## Sc₄Pd₃Pt (R3̄m)
DFT (r2SCAN) results
enthalpy of formation: -1.0 eV atom⁻¹